DFT results

| crystal | symmetry | case | method | electronic density of states near the Fermi level (within about 0.4 eV) [states/eV per atom] | spin polarization ratio near the Fermi energy [%] | largest local spin magnetic moment μ<sub>spin</sub> [μB] |
|---|---|---|---|---|---|---|
| CrVZr<sub>2</sub> | #166 | with the lattice vectors of Zr<sub>2</sub>VMo | HISS | 0.507 | -26.26 | 3.772 |